First-principles data

Q: What does r2SCAN meta-GGA give for IrCu(100) [No. 12] (17.1 Å thick film)?
A: The surface energy is 1.95 J/m².

Task: estimate the TM result for PdIn(001) [No. 198] (5.2 Å thick film) (remark: doubtful: it includes the strain energy of another functional's geometry).
Answer: surface energy 1.29 J/m²

Q: What does LAK give for YScInN3(010) [No. 59] (11.8 Å thick film) (remark: doubtful: it includes the strain energy of another functional's geometry)?
A: The surface energy is 0.90 J/m².

Task: estimate the r²SCAN+SOC result for Zr6PdSe2(10-10) [No. 189] (12.9 Å thick film) (remark: doubtful: it includes the strain energy of another functional's geometry).
Answer: surface energy 1.27 J/m²